crystal	space group	method	atomic volume [Å³/atom]
Mg₂ZrN₂	P3̄m1, trigonal	r2SCAN+rVV10	13.6
KGaTe	Imma, orthorhombic	HSE06	38.2